When LaCu₂Si [No. 194] is calculated with DFT-r2SCAN, the volume is 19 Å³ per atom.
When the (001) surface of RhVO4 [P21] (on: cation) is calculated with r2SCAN+U, the adsorption energy of CO on a metal or metalloid ion is -1.90 eV, the adsorption energy of H2O on a metal or metalloid ion is -1.77 eV and the adsorption energy of CO on a metal or metalloid ion less that of H2O is -0.13 eV.
We ran DFT-r2SCAN on Fe15Co12Cu2Ga3 [P-4m2] and found that its theoretical band gap is 0.0 eV.
When ordered Ge₀.₇₅Si₀.₂₅O₂ [No. 65] is calculated with DFT-HSE06, the theoretical least direct gap is 4.44 eV.
We ran r2SCAN+rVV10 on InTe [Fm-3m] and found that its energy of formation is -0.4 eV per atom. In the lab, InTe (I4/mcm) shows a formation enthalpy of -17.2 kcal/mol (298 K).
When Ga₂₃Si₂As₁₂P₁₁ [No. 156] is calculated with a fit to the RPA's screening (on r2SCAN's bands), the inverse range of the screening is 1.21 Å⁻¹.
We ran DFT-r2SCAN on W5Si6 [I4/mmm] and found that its net moment is 0.0 μB per atom.
We ran DFT-r2SCAN on NiP₂ [No. 58] and found that its density is 4.87 g/cm³, its energy above competing phases is -57 meV/atom, its cohesive energy is 4.24 eV/atom and its states at Fermi level is 0.19 per eV per atom. Experiment gives NiP2 (phase not stated) a density of 4.7 g/cm³ (synthesised at 65 kbar).
When ScOs4Si2 [P42/mnm] is calculated with DFT-r2SCAN, the energy of formation is -0.5 eV per atom.
When Be₂GeSi₇O₁₈ [No. 1] (carriers: electrons) is calculated with HSE06 with spin-orbit coupling where it matters, at 300 K, the density-of-states mass of the electrons in HSE06 is 0.61 mₑ.
When the (102̄) face of Bi₂Cr₅O₁₈ [No. 1] is calculated with HSE06, as a correction to r2SCAN+rVV10 (remark: from the mean of two faces 0.3 eV apart), the ionisation energy by HSE06 is 8.37 eV and the electron affinity by HSE06 at the most stable face is 5.35 eV.
We ran DFT-r2SCAN on tetragonal Ni₁₂P₅ and found that its net moment is 0.0 μB per atom.